Simulation summary

r2SCAN-D4//PBE0-D3(BJ) predicts that the gas-phase reaction Ni(acac)2 → Ni(acac) + acac (acac: acetylacetonato) (remark: not checked against measurements; a ground state's spin is unsure; the program warned about an electronic state) has a BDE at 298 K of 395.8 kJ/mol.

DD-r2SCAN predicts that Ni incorporated on the Ge sublattice in argutite (GeO2) (most favourable atomic arrangement for each defect charge) (remark: not checked against measurements) has a trap level E_t − E_v (-/0) of 1.60 eV, a ∂(ε(0/-1) − E_VBM)/∂P of 28 meV/GPa and a pressure coefficient of the (0/-1) transition level relative to the conduction band, as depth below the CBM of 24 meV/GPa.

harmonic transition-state theory on optB88-vdW//rev-vdW-DF2 gives the reaction Ru(CH3)Cp(CO)2* + O* → Ru(cyclo[CCHCHCHCH])(CH3)(CO)2* + OH* on Ru(0001) (remark: the same calculation in rev-vdW-DF2 missed its lab check on barriers) a 200 °C forward rate constant per site at unit coverages, log10(k/s⁻¹) of 0.4, a 300 °C forward rate constant per site at unit coverages, log10(k/s⁻¹) of 2.6, a 400 °C forward rate constant per site at unit coverages, log10(k/s⁻¹) of 4.1 and a log10(k_rev/s⁻¹) at 300 °C, per site at unit coverages of -4.8.

r2SCAN+rVV10 gives AlCl3 adsorbed on fluorinated rutile SnO2(110) with 4.7 terminal and 4.7 bridging F per nm² (intact molecule, surface coverage 0.78 nm^-2) (remark: not checked against measurements; the gap nearly closes, so it's sensitive to the cell and method; depends on the slab's thickness; counts from the monomer, though the vapour can be largely dimers; at best metastable, as a reacted form is lower in r2SCAN+rVV10) a ΔE_ads (negative means binding) of -1.31 eV.